r²SCAN run on Ir3PtGe4 [No. 6] finished: 11 component of the elastic stiffness tensor in Voigt notation = 381 GPa, 12 component of the elastic stiffness tensor in Voigt notation = 143 GPa, 13 component of the elastic stiffness tensor in Voigt notation = 133 GPa, 22 component of the elastic stiffness tensor in Voigt notation = 215 GPa, 23 component of the elastic stiffness tensor in Voigt notation = 142 GPa, 33 component of the elastic stiffness tensor in Voigt notation = 262 GPa
r²SCAN run on AgAuF2 [No. 166] finished: DOS at the Fermi level = 0.15 per eV per atom